Simulation summary

* clean monoclinic HfO₂(1̄11) surface, surface Hf atom (bonded to 6 O, and to N of the adsorbate; 1.1 Å below the adsorbate-free surface's top heavy atom) beside intact adsorbed SiMe3(NHSiMe3), θ = 0.76 nm⁻²: HSE06 ΔSCF on r²SCAN+rVV10 geometries (remark: its lab check passed, but had no case like this; at best metastable, as a reacted form is lower; less sure for a transition metal in a compound) core-level Hf 4f7/2 binding-energy shift (relative to the substrate's own line) 0.19 eV